crystal	space group	case	functional	remark	result
tetragonal WPtNi2(100) slab	I-4m2	film thickness 3.6 Å	vdW-DF-C09	-	electronic DOS in a window of about ±0.2 eV centered on the Fermi energy 0.877 states/eV per atom
monoclinic TiSnS2Se2	Cm	neutral S(Ti) defect, 36-site supercell	PBEsol+DMFT	-	largest persistent d-electron local moment in the paramagnet 0.039 μB; maximum equal-time d-shell moment 1.452 μB
orthorhombic Au3Sb2	Pbam	-	HISS+SOC	doubtful	electronic DOS in a window of about ±0.2 eV centered on the Fermi energy 0.272 states/eV per atom
triclinic CuNbO3(010) slab	P-1	film thickness 13.5 Å	r2SCAN	-	mean nearest-neighbour (NN) spacing 1.881 Å; distance between the top and bottom atomic planes of the slab 12.81 Å; shortest interatomic distance 1.797 Å
rhombohedral Fr3K2AgP2	R-3m	-	PET-MAD-S 1.6 (machine-learned potential)	-	shear modulus (VRH average) 6.68 GPa; modulus of elasticity (Hill average) 18.17 GPa; elastic constant C11 34.13 GPa; elastic constant C12 19.62 GPa; elastic constant C13 12.91 GPa; elastic constant C33 35.80 GPa
Y5Ge3	P63/mcm	Hf substituting for Y (8-fold site), 1 in 20	r2SCAN	-	lattice parameter along the a axis 8.471 Å; length of lattice vector c 6.383 Å; mean dopant–neighbour distance over the 8 closest atoms 3.013 Å; relative change in volume per atom -1.523 %
monoclinic SrCa3Zr4N8	C2/m	-	MACE-MPA-0 (machine-learned potential)	-	shear modulus (VRH average) 106.1 GPa; modulus of elasticity (Hill average) 259.0 GPa; highest zone-center phonon frequency of the computed cell 609.2 cm-1; ν_VRH 0.221; polycrystalline longitudinal sound velocity 7.548 km s⁻¹; shear sound speed (polycrystalline) 4.518 km s⁻¹
Sc3InGaN5	R3m	neutral Sc vacancy (site 2 of 3), 40-atom cell, from the pure elements	HSE06	doubtful: it includes the strain energy of another functional's geometry	formation enthalpy 11.63 eV
cubic MgTiNi4	F-43m	Cu(Ni) defect, 1 in every 16 substituted	PET-OMat-S (machine-learned potential)	-	energy of substitution 0.39 eV
TlGeVCl6	P312	neutral O interstitial, 27-atom cell	PBEsol	-	net magnetic moment of the simulation cell (spin only) 4 μB; largest single-site spin moment (m_max) 1.296 μB
tetragonal Rb2OsO4	I-42m	-	MACE-MPA-0 (machine-learned potential)	doubtful: it relaxed to a cell whose proportions differ from the given one's by over 8%	cell volume per atom 26.1 Å3/atom
rhombohedral RhCu5(10-10) slab	R32	film thickness 5.1 Å	MACE-MPA-0 (machine-learned potential)	-	E_surf 1.62 J/m^2